{"compound": "ZrTaSi", "space_group": "#189", "system": "fixed ZrMoSi cell", "method": "HSE06 hybrid DFT", "calculated energy gap [eV]": 0.00}
{"compound": "CoPdAg₂In", "space_group": "#156", "system": "(0001)-plane biaxial strain: +2.4%", "method": "LDA (VWN)", "calculated energy gap [eV]": 0.00}